Li2CdSnS4 in Pmn21, neutral sulfur vacancy; r²SCAN+rVV10; total magnetic moment difference (cell with one vacancy minus perfect cell) 0.00 μB
K2PbTe2 in Cmc21, neutral tellurium vacancy; r²SCAN+rVV10; total magnetic moment difference (cell with one vacancy minus perfect cell) 0.00 μB
alpha-MnS, neutral manganese vacancy; r²SCAN+U+rVV10; total magnetic moment difference (cell with one vacancy minus perfect cell) 3.04 μB
Rb2Cu2SnTe4 in Fmm2, neutral copper vacancy; r²SCAN+rVV10; total magnetic moment difference (cell with one vacancy minus perfect cell) 0.00 μB
ordered Ge0.5Si0.5O2 in Cmcm, neutral oxygen vacancy; HSE06; total magnetic moment difference (cell with one vacancy minus perfect cell) 0.00 μB
Mg8Au6Zn in R-3, neutral Mg vacancy; r²SCAN; total magnetic moment difference (cell with one vacancy minus perfect cell) 0.00 μB
BiScSe3 in Pnma, neutral selenium vacancy; r²SCAN; total magnetic moment difference (cell with one vacancy minus perfect cell) 0.00 μB
AgGe2Te3 in P-3m1, neutral germanium vacancy; r²SCAN+rVV10; total magnetic moment difference (cell with one vacancy minus perfect cell) 0.00 μB
KPrO2 in R-3m, neutral O vacancy; r²SCAN (remark: 4f moments left out); total magnetic moment difference (cell with one vacancy minus perfect cell) 0.00 μB
BaHfSi3O9 in P-6c2, neutral silicon vacancy; r²SCAN; total magnetic moment difference (cell with one vacancy minus perfect cell) 0.00 μB
ErFeRu in Imma, neutral iron vacancy; r²SCAN+rVV10 (remark: 4f moments left out); total magnetic moment difference (cell with one vacancy minus perfect cell) -3.61 μB
BaGeTeO6 in P-6c2, neutral O vacancy; HSE06; total magnetic moment difference (cell with one vacancy minus perfect cell) 0.00 μB
BaSn3S4 in Pm, neutral Sn vacancy; r²SCAN+rVV10; total magnetic moment difference (cell with one vacancy minus perfect cell) 0.00 μB
HfTa3C4 in Pm-3m, neutral carbon vacancy; r²SCAN; total magnetic moment difference (cell with one vacancy minus perfect cell) 0.00 μB
Cu2Ga2TeS3 in C2, neutral tellurium vacancy; r²SCAN+rVV10; total magnetic moment difference (cell with one vacancy minus perfect cell) 0.00 μB
Mg7NiO8 in P4/mmm, neutral Ni vacancy; r²SCAN+U; total magnetic moment difference (cell with one vacancy minus perfect cell) 0.00 μB
Mg2VO3 in Immm, neutral vanadium vacancy; r²SCAN+U; total magnetic moment difference (cell with one vacancy minus perfect cell) 1 μB
NaRu2GeN in Cmcm, neutral nitrogen vacancy; r²SCAN; total magnetic moment difference (cell with one vacancy minus perfect cell) 0.00 μB
Zn3Al2Te6 in C2, neutral aluminum vacancy; r²SCAN+rVV10; total magnetic moment difference (cell with one vacancy minus perfect cell) 1 μB
Ca2FeReO6 in P21/c, neutral oxygen vacancy; r²SCAN; total magnetic moment difference (cell with one vacancy minus perfect cell) -2 μB
Ti2GeO6 in Ibam, neutral oxygen vacancy; HSE06; total magnetic moment difference (cell with one vacancy minus perfect cell) 0.00 μB
InTi4N3 in P63/mmc, neutral indium vacancy; r²SCAN; total magnetic moment difference (cell with one vacancy minus perfect cell) 0.00 μB
Y6Co2Ga in Immm, neutral Y vacancy; r²SCAN; total magnetic moment difference (cell with one vacancy minus perfect cell) 0.39 μB
Hf3AlN in Cmcm, neutral nitrogen vacancy; r²SCAN; total magnetic moment difference (cell with one vacancy minus perfect cell) 0.00 μB
Na3Sr2TaO6 in Fddd, neutral oxygen vacancy; r²SCAN; total magnetic moment difference (cell with one vacancy minus perfect cell) 0.00 μB
Pb2GeTeSe2 in P3m1, neutral selenium vacancy; r²SCAN+rVV10; total magnetic moment difference (cell with one vacancy minus perfect cell) 0.00 μB
ZrCuAu in I4mm, neutral zirconium vacancy; r²SCAN; total magnetic moment difference (cell with one vacancy minus perfect cell) -1.48 μB
MgRuSb in F-43m, neutral Ru vacancy; r²SCAN+rVV10; total magnetic moment difference (cell with one vacancy minus perfect cell) 0.00 μB
La2GaN in Cmcm, neutral nitrogen vacancy; r²SCAN; total magnetic moment difference (cell with one vacancy minus perfect cell) 0.00 μB
LaYO3 in Ibca, neutral O vacancy; HSE06; total magnetic moment difference (cell with one vacancy minus perfect cell) 0.00 μB
CsGeTaS5 in P-1, neutral S vacancy; r²SCAN; total magnetic moment difference (cell with one vacancy minus perfect cell) 0.00 μB
BaCo2(PO4)2 in P-3, neutral oxygen vacancy; r²SCAN+U; total magnetic moment difference (cell with one vacancy minus perfect cell) 0.00 μB